r2SCAN+D3(BJ) gives CuMgSe4Zn2(100) surface (I-42m) (11.2 Å film) (remark: doubtful: it includes the strain energy of another functional's geometry) a surface energy per unit area of 0.7 J m-2. r2SCAN+rVV10 gives sulfur replacing chlorine (S_Cl) (site 2 of 2) in CaCl6Na2Pb (R3) (1 in 18) a total spin moment m_s of the cell of 1 μB and a maximum atom-resolved spin moment of 0.750 μB. GGA-PBEsol gives Fe5Sn(10-10) surface (P-3m1) (10.6 Å film) a density of states within about 0.2 eV of the Fermi energy of 0.850 states/eV per atom, a spin polarization near the Fermi level of -32.44 % and a maximum atom-resolved spin moment of 2.524 μB. AM05 predicts that Fe4P4TaV3 (Pm) (remark: doubtful: it includes the strain energy of another functional's geometry) has a mixing energy relative to VFeP and TaFeP in the Pnma structure of 4.553 meV per atom. BEEF-vdW predicts that the (11-20) surface of SrMgAgZn (R3m) (9.3 Å film) has a density of states within about 0.2 eV of the Fermi energy of 0.757 states/eV per atom. GGA-PBEsol gives AsLa4PTe2 (Pmm2) a longitudinal wave velocity of the polycrystalline aggregate of 4.263 km s⁻¹, a transverse sound velocity v_t of the polycrystalline aggregate of 2.378 km s⁻¹ and a Debye temperature Θ_D from the average sound velocity of 253.4 K. GGA-PBEsol predicts that Al5As2P2Sb (R3m) has a Debye temperature Θ_D from the average sound velocity of 394.8 K. HISS+SOC predicts that the (110) surface of Ba4GeBr4 (C2/m) (13.5 Å film) has a conduction band minimum below the vacuum level of 1.9 eV.